| Formula | Space group | Method | Result |
|---|---|---|---|
| MoNi2Rh6 | C2/m, no. 12 | r²SCAN | average Bader volume of Mo 12.4 Å3; average Bader volume of Ni 10.7 Å3; average Bader volume of Rh 14.2 Å3 |
| RbAg2SbS4 | P3221, no. 154 | r²SCAN+rVV10 | electron DOS effective mass 0.23 m0; effective DOS N_c (T = 300 K) 2.7e+18 per cm³; CB1–CB2 separation 0.65 eV; effective hole mass 0.61 m0; m_dh* 0.57 m0; valence band effective density of states N_v at room temperature 1.1e+19 per cm³ |
| Ca2Pt4GaSn3 | P-4m2 | r²SCAN | mean atomic volume 21 Å³ per atom |
| MgPdAgGe | F-43m, no. 216 | r²SCAN | mean atomic volume 16 Å³ per atom |